| Formula | Space group | System | Functional | Remark | Result |
|---|---|---|---|---|---|
| Au1 Cu2 Pd1 | Pmmn, #59 | - | DFT (r2SCAN) | - | EFG V$_{zz}$ (Au) -5.11 ×10²¹ V/m²; EFG asymmetry parameter η at the Au site 0.19 |
| Al2 Ga1 P3 | Cc, #9 | Ga vacancy (VGa) | r2SCAN with HSE06 band edges | further charges may be stable | (+3/+1) transition level above the valence band 0.55 eV; (+3/+1) transition level below the conduction band 1.74 eV; (+1/-1) transition level above the valence band 1.06 eV; (+1/-1) transition level below the conduction band 1.23 eV |
| PdCu4Au | P21/m | - | DFT (r2SCAN) | - | EFG V$_{zz}$ (Au) -1.72 ×10²¹ V/m²; EFG asymmetry parameter η at the Au site 0.14 |
| Co2NiAl | I-4m2 | - | DFT (r2SCAN) | - | Co 3d projected DOS at the Fermi level (states/eV per Co atom) 0.91; Ni 3d projected DOS at the Fermi level (states/eV per Ni atom) 0.63; Al 3p projected DOS at the Fermi level (states/eV per Al atom) 0.27 |
| CuBe2GaTe4 | I-42m | - | GW (G0W0 from r2SCAN) | - | calculated VBM–CBM gap 1.9 eV |
| ScAs/Cd$_2$SeTe (110) metal-semiconductor junction | - | - | DFT (r2SCAN) | - | γ$_{int}$ 0.49 J m⁻² |
| Co1 Fe5 Pt4 | Pmmm, #47 | - | r2SCAN+SOC | - | m$_L$(Co) with spins along the a direction 0.059 Bohr magnetons |
| Al2 Co1 Fe1 | I4/mmm, #139 | - | r2SCAN+SOC | - | magnetocrystalline anisotropy constant -0.19 MJ/m³; MAE -0.028 meV per magnetic atom |